DFT results

SevenNet-0 (machine-learned potential) run on zirconium trichloride in P6_3/mcm, no. 193, vanadium substituting for zirconium, sublattice concentration 1/6 (remark: doubtful: it includes the strain energy of another functional's geometry) finished: ΔE_sub = 1.1 eV
r²SCAN run on hafnium zirconium titanium nitride (HfZr2Ti3N6) in P1, no. 1, neutral zirconium-site vacancy (V_Zr) (site 2 of 2), 36 atoms per supercell finished: average displacement of first-nearest-neighbor atoms away from the defect site = 0.043 Å, displacement d_max of the most displaced host atom = 0.133 Å
PBE+U run on copper indium gallium oxide (Cu4InGa3O8) in P-3m1, no. 164, chlorine substituting for oxygen (Cl_O) (site 3 of 4), 12.5% Cl substitution finished: calculated ε(lowest unoccupied) − ε(highest occupied) = 0.000 eV
optB86b-vdW run on potassium niobium oxide (K3NbO8) in I-42m, no. 121, nitrogen substituting for oxygen (N_O) (3-fold site), sublattice concentration 1/16 finished: total spin magnetic moment of the cell = 1 Bohr magnetons, highest spin moment of any atom = 0.450 Bohr magnetons